Calculated properties

We ran PBEsol + Kubo-Greenwood on randomly placed Pd atoms on Co sites in CoSi2 (Fm-3m) (2.9 per 100 lattice sites, or 9% of the Co sites, atoms at rest, averaged over directions) (remark: the extrapolation to zero broadening is over 20% unsure) and found that its residual resistivity ρ_0 is 6.6 μΩ-cm and its specific residual resistivity of the defects ρ_0/c is 2.3 μΩ cm per % of sites.

When titanium atoms randomly occupying aluminum lattice sites in TiAl₂ (Cmmm) (6.2 per 100 lattice sites, i.e. 9% of the Al sublattice, ferromagnetic initialization, static lattice, directionally averaged, two-current model) is calculated with PBEsol + Kubo-Greenwood (remark: spin mixing could raise it; relaxed without spin), the residual resistivity ρ_0 is 132 μΩ-cm and the specific residual resistivity of the defects ρ_0/c is 21 μΩ cm per % of sites.

We ran LDA + Kubo-Greenwood on PBEsol geometries on randomly placed Ag atoms on Ti sites in TiSi2 (Fddd) (6.2 per 100 lattice sites, or 19% of the Ti sites, atoms at rest, averaged over directions) and found that its residual resistivity ρ_0 is 180 μΩ-cm and its specific residual resistivity of the defects ρ_0/c is 29 μΩ cm per % of sites.

We ran LDA + Kubo-Greenwood on PBEsol geometries on antimony atoms randomly occupying aluminum lattice sites in Al (Fm-3m) (concentration of 2.9 per 100 host sites, no thermal vibrations, isotropic average) and found that its residual resistivity ρ_0 is 2.6 μΩ-cm and its specific residual resistivity of the defects ρ_0/c is 0.90 μΩ cm per % of sites.

We ran PBEsol + Kubo-Greenwood on chlorine atoms randomly occupying aluminum lattice sites in Al₂Cu (I4/mcm) (2.9 defects per 100 lattice sites, i.e. 4% of the Al sublattice, static lattice, directionally averaged) (remark: many defects may have changed form on relaxing) and found that its residual resistivity ρ_0 is 31.6 μΩ-cm and its specific residual resistivity of the defects ρ_0/c is 11 μΩ cm per % of sites.

We ran LDA + Kubo-Greenwood on PBEsol geometries on magnesium atoms randomly occupying tungsten lattice sites in W (Im-3m) (concentration of 3.0 per 100 host sites, no thermal vibrations, isotropic average) (remark: spin-orbit coupling, which is left out, would probably raise it) and found that its residual resistivity ρ_0 is 19.3 μΩ-cm and its specific residual resistivity of the defects ρ_0/c is 6.4 μΩ cm per % of sites.

When titanium atoms randomly occupying zirconium lattice sites in ZrN (Fm-3m) (2.9 defects per 100 lattice sites, i.e. 6% of the Zr sublattice, static lattice, directionally averaged) is calculated with r2SCAN + Kubo-Greenwood on PBEsol geometries, the residual resistivity ρ_0 is 1.3 μΩ-cm and the specific residual resistivity of the defects ρ_0/c is 0.45 μΩ cm per % of sites.

We ran LDA + Kubo-Greenwood on PBEsol geometries on amorphous Ti₇₂B₁₈N₁₀ (a-Ti₇₂B₁₈N₁₀) (quenched from the melt, no thermal motion) (remark: the same calculation in r2SCAN missed its lab check on glasses; a learned potential made the glass) and found that its residual resistivity ρ_0 is 172 μΩ-cm.

When B atoms dispersed at random in the lattice interstices of ScAl₃ (Pm-3m) (concentration of 12.0 per 100 host sites, no thermal vibrations, isotropic average) is calculated with r2SCAN + Kubo-Greenwood on PBEsol geometries (remark: not checked against measurements), the residual resistivity ρ_0 is 85.8 μΩ-cm and the specific residual resistivity of the defects ρ_0/c is 7.1 μΩ cm per % of sites.

When platinum atoms randomly occupying molybdenum lattice sites in Mo (Im-3m) (concentration of 3.0 per 100 host sites, no thermal vibrations, isotropic average) is calculated with r2SCAN + Kubo-Greenwood on PBEsol geometries, the residual resistivity ρ_0 is 19.3 μΩ-cm and the specific residual resistivity of the defects ρ_0/c is 6.4 μΩ cm per % of sites.

We ran r2SCAN + Kubo-Greenwood on PBEsol geometries on silver atoms randomly occupying rhodium lattice sites in Rh (Fm-3m) (concentration of 12.0 per 100 host sites, no thermal vibrations, isotropic average) and found that its residual resistivity ρ_0 is 26.0 μΩ-cm and its specific residual resistivity of the defects ρ_0/c is 2.2 μΩ cm per % of sites.

When bromine atoms randomly occupying copper lattice sites in Cu (Fm-3m) (concentration of 2.9 per 100 host sites, no thermal vibrations, isotropic average) is calculated with LDA + Kubo-Greenwood on PBEsol geometries, the residual resistivity ρ_0 is 21.8 μΩ-cm and the specific residual resistivity of the defects ρ_0/c is 7.6 μΩ cm per % of sites.

We ran PBEsol + Kubo-Greenwood on randomly placed W atoms on Al sites in NiAl (Pm-3m) (11.8 per 100 lattice sites, or 24% of the Al sites, atoms at rest, averaged over directions) and found that its residual resistivity ρ_0 is 127 μΩ-cm and its specific residual resistivity of the defects ρ_0/c is 11 μΩ cm per % of sites.

When F atoms dispersed at random in the lattice interstices of Ta (Im-3m) (concentration of 3.0 per 100 host sites, no thermal vibrations, isotropic average) is calculated with LDA + Kubo-Greenwood on PBEsol geometries (remark: not checked against measurements), the residual resistivity ρ_0 is 17.0 μΩ-cm and the specific residual resistivity of the defects ρ_0/c is 5.7 μΩ cm per % of sites.

When O atoms dispersed at random in the lattice interstices of Mo₃Si (Pm-3n) (concentration of 3.1 per 100 host sites, no thermal vibrations, isotropic average) is calculated with r2SCAN + Kubo-Greenwood on PBEsol geometries (remark: not checked against measurements; the interstitials may not be on their most stable site; another site could change it twofold or more), the residual resistivity ρ_0 is 42.1 μΩ-cm and the specific residual resistivity of the defects ρ_0/c is 13 μΩ cm per % of sites.

We ran r2SCAN + Kubo-Greenwood on PBEsol geometries on vanadium atoms randomly occupying nickel lattice sites in NiSi (Pnma) (3.1 per 100 lattice sites, i.e. 6% of the Ni sublattice, ferromagnetic initialization, static lattice, directionally averaged, two-current model) (remark: spin mixing could raise it; this functional tends to overestimate metals' moments) and found that its residual resistivity ρ_0 is 81.4 μΩ-cm and its specific residual resistivity of the defects ρ_0/c is 26 μΩ cm per % of sites.

When randomly placed Ar atoms on Ir sites in Ir (Fm-3m) (2.9 per 100 lattice sites, atoms at rest, averaged over directions) is calculated with LDA + Kubo-Greenwood on PBEsol geometries, the residual resistivity ρ_0 is 15.5 μΩ-cm and the specific residual resistivity of the defects ρ_0/c is 5.4 μΩ cm per % of sites.

We ran PBEsol + Kubo-Greenwood on amorphous Ru50Ta50 (melt-quenched, atoms at rest) (remark: the same calculation in r2SCAN missed its lab check on glasses; a learned potential made the glass) and found that its residual resistivity ρ_0 is 142 μΩ-cm.

We ran r2SCAN + Kubo-Greenwood on PBEsol geometries on aluminum atoms randomly occupying nickel lattice sites in AlNi₃ (Pm-3m) (2.9 per 100 lattice sites, i.e. 4% of the Ni sublattice, ferromagnetic initialization, static lattice, directionally averaged, two-current model) (remark: the extrapolation to zero broadening is over 20% unsure; spin mixing could raise it; spin-orbit coupling, which is left out, would probably raise it; any ferromagnetism of this host is weak, and may not be real; this functional tends to overestimate metals' moments) and found that its residual resistivity ρ_0 is 19.3 μΩ-cm and its specific residual resistivity of the defects ρ_0/c is 6.7 μΩ cm per % of sites.

When copper atoms randomly occupying hafnium lattice sites in HfN (Fm-3m) (12.0 defects per 100 lattice sites, i.e. 24% of the Hf sublattice, static lattice, directionally averaged) is calculated with r2SCAN + Kubo-Greenwood on PBEsol geometries (remark: the cells have too few levels near the Fermi level for a sure extrapolation; the lattice partly rebuilt itself on relaxing; not fully relaxed), the residual resistivity ρ_0 is 220 μΩ-cm and the specific residual resistivity of the defects ρ_0/c is 18 μΩ cm per % of sites.

We ran PBEsol + Kubo-Greenwood on rhodium atoms randomly occupying ruthenium lattice sites in Ru (P6₃/mmc) (concentration of 6.2 per 100 host sites, no thermal vibrations, isotropic average) and found that its residual resistivity ρ_0 is 2.6 μΩ-cm and its specific residual resistivity of the defects ρ_0/c is 0.42 μΩ cm per % of sites.